{"formula": "BaRu₄B₄(100) slab", "sg": "P4₂/n", "xc": "PBE", "surface energy per unit area [J m-2]": 1.59}